{"formula": "stepped Ir(100) surface with a single Rh adatom at a close-packed step", "xc": "transition-state theory on RPBE with r²SCAN+rVV10's prefactor", "remark": "the same calculation in r2SCAN+rVV10 missed its lab check on barriers", "hop frequency per pathway on the terrace at 25 °C [s⁻¹]": 0.0011, "hop frequency per pathway on the terrace at 100 °C [s⁻¹]": 1.3, "hop frequency per pathway on the terrace at 250 °C [s⁻¹]": 4600, "hop frequency per pathway on the terrace at 400 °C [s⁻¹]": 420000}
{"formula": "isolated Cu adatom at an Sn-alloyed close-packed step edge on Cu(100) (Sn in alternate edge sites)", "xc": "transition-state theory on r²SCAN+rVV10", "remark": "this method missed its lab check on barriers; the adatom is metastable, as it's lower once it enters or rearranges the surface; the added element's arrangement is assumed", "hop frequency per pathway on the terrace at 25 °C [s⁻¹]": 120, "hop frequency per pathway on the terrace at 100 °C [s⁻¹]": 15000, "hop frequency per pathway on the terrace at 250 °C [s⁻¹]": 3.8e+06, "hop frequency per pathway on the terrace at 400 °C [s⁻¹]": 8.1e+07}